{"formula": "hexagonal SiC", "sg": "P63mc, No. 186", "case": "Mg_Si at a 90° Si-core Shockley partial on the (0001) basal plane, 4H polytype, Burgers vector 1/3⟨1-100⟩, line along ⟨11-20⟩, glide plane (0001), core structure: glide set, with the double-period reconstruction, one defect per 12.3 Å of line", "xc": "r2SCAN", "distance between magnesium and its closest atom in the bulk, charge -2 [Å]": 2.08, "Löwdin charge of Mg in the bulk, charge state -2 [e]": 1.58}